DFT results

Task: estimate the r2SCAN+rVV10 result for C$_{12}$H$_{8}$N$_{2}$O$_{4}$S [C2/c, #15].
Answer: electron occupation of the 2p subshell per carbon atom 2.8, C 2p-band center vs. VBM (occupied states) -5.09 eV, electron occupation of the 1s subshell per hydrogen atom 0.7, H 1s-band center vs. VBM (occupied states) -6.15 eV, electron occupation of the 2p subshell per oxygen atom 4.4 and O 2p-band center vs. VBM (occupied states) -3.84 eV

Q: What does r2SCAN meta-GGA give for intermetallic Ti$_{4}$MoBi$_{2}$ [I4/mcm, #140]?
A: The size of the spin moment per titanium atom with spin-orbit interaction included is 0.62 Bohr magnetons.

Q: What does r2SCAN meta-GGA give for Ca12MgZn6 [Im-3]?
A: The formation enthalpy is -0.15 eV atom⁻¹.

Task: estimate the r2SCAN meta-GGA result for Ta$_{2}$O$_{5}$ (tantalum oxide) [C2/m, #12].
Answer: elastic tensor component C$_{11}$ 187 GPa, elastic tensor component C$_{12}$ 120 GPa, elastic tensor component C$_{13}$ 85.0 GPa, elastic tensor component C$_{22}$ 230 GPa, elastic tensor component C$_{23}$ 73.9 GPa and elastic tensor component C$_{33}$ 98.3 GPa